- wurtzite GaN (space group P63mc), Fe on Ga's site next to Sc on Ga's site, charge 0, spin 5/2, about C1 symmetry: DFT-HSE06 net spin on all the Fe atoms 4.12 electrons, net spin on all the Ga atoms 0.10 electrons, net spin on all the N atoms 0.75 electrons, net spin on all the Sc atoms 0.02 electrons
- β-gallium sesquioxide (space group C2/m), Fe–Li defect pair (Fe$_{Ga}$–Li$_{i}$), charge +1, spin 5/2, on the Ga site with 6 O at a mean 2.00 Å, about C1 symmetry: DD-PBE0 on HSE06 geometries net spin on all the Fe atoms 4.33 electrons, net spin on all the Ga atoms 0.03 electrons, net spin on all the Li atoms 0.01 electrons, net spin on all the O atoms 0.63 electrons